Computed values

We ran r²SCAN on a Ni_Al substitutional defect at the Σ9 (221)[11̄0] symmetric tilt GB in NiAl (CsCl type) (segregation site: Al, 2.3 Å from the GB plane, GB area per antisite atom 0.74 nm²) (remark: not checked against measurements) and found that its energy of the segregated solute minus that of the solute on a substitutional site in bulk NiAl is -0.10 eV.